monoclinic Ba2PrRuO6 (C2/m) by r²SCAN -> root mean square displacement (RMSD) of Ru along the crystallographic a axis at 298 K 0.058 Å, rms vibrational amplitude of Ru in the b direction at 298 K 0.056 Å, √⟨u_c²⟩ of Ru at 298 K 0.056 Å, root mean square displacement (RMSD) of O along the crystallographic a axis at 298 K 0.109 Å, rms vibrational amplitude of O in the b direction at 298 K 0.115 Å, √⟨u_c²⟩ of O at 298 K 0.107 Å
BaCF (C2/m) by r²SCAN -> root mean square displacement (RMSD) of F along the crystallographic a axis at 298 K 0.127 Å, rms vibrational amplitude of F in the b direction at 298 K 0.128 Å, √⟨u_c²⟩ of F at 298 K 0.132 Å